Simulation summary

Compound & Symmetry & System & Method & Calculated energy band gap [eV] \\
\hline
H2TaBiS6 & R3 & on the lattice of H2TaNbS6 & PBE+D3(BJ) & 0.0 \\